Simulation summary

At the vdW-DF-C09 level, the (100) surface of TaAsTe in Immm (7.1 Å film) shows a density of states within about 0.2 eV of the Fermi energy of 0.599 states/eV per atom.

At the HISS level, W3SnS7Se in P3m1 shows a density of states within about 0.4 eV of the Fermi energy of 0.018 states/eV per atom.

According to DFT-PBEsol, a film with its surfaces parallel to the (100) planes of Ta3V2C5 (about 9 Å thick ({211} on the underlying cubic axes)) has a unit-cell parameter a of 3.066 Å, a lattice parameter b of 7.508 Å, an average nearest-neighbor distance ⟨d_NN⟩ of 2.016 Å and a vertical distance between the top and bottom atoms of 7.568 Å.

At the DFT-r2SCAN level, a Pd substitutional on Ge (PdGe) in orthorhombic perovskite zinc metagermanate (1 in 8) shows a substitution energy of 4.14 eV.

At the DFT-PBEsol level, a film with its surfaces parallel to the (010) planes of Fe2PVO7 (about 8 Å thick ({11-20} on the underlying hexagonal axes), with S for the outermost O) shows a VBM depth below vacuum of 5.54 eV.

At the HISS level, a Sb substitutional on Ir (SbIr) in RhIr2Te6 in C2/m (1 in 12) shows a density of states within about 0.4 eV of the Fermi energy of 0.234 states/eV per atom.

According to DFT-PBEsol, a neutral Ir-on-Ga antisite in Ti5IrGa2 in I4/mmm (32-atom cell) has a density of states within about 0.4 eV of the Fermi energy of 0.882 states/eV per atom.

At the r²SCAN+rVV10 level, the (110) surface of CaY2Ru in P4/mmm (4.8 Å film) shows a work function φ of 3.16 eV.

At the DFT-r2SCAN level, a neutral vacancy on the Pt sublattice (VPt) in PtCu3Al in R3m (35-atom cell) shows a density of states within about 0.4 eV of the Fermi energy of 0.384 states/eV per atom.

At the DFT-r2SCAN level, the (100) surface of Sr4Au2N in I4/mmm (12.6 Å film) shows a work function φ of 2.50 eV.

At the r²SCAN+D3(BJ) level, a two-dimensional (2D) nanosheet of VCl3 (vanadium(III) chloride) in C2/m (2 layers) (remark: doubtful: this method may have relaxed the cell to another structure than the given one) shows a VBM depth below vacuum of 6.61 eV.

At the HSE06+D3(BJ) level, a sheet of HfVSe4 in P21/m (1 layer) shows a computed band-gap energy of 0.00 eV.